Q: What does r2SCAN give for Ag at the Σ5 (210)[001] symmetric tilt grain boundary in fcc Rh (most stable site, one solute atom per 0.81 nm²)?
A: The solute-to-nearest-Rh distance for the Ag solute is 2.82 Å, the Bader partial charge of the Ag impurity atom is 0.07 e and the Voronoi volume of the Ag solute is 16.9 Å3.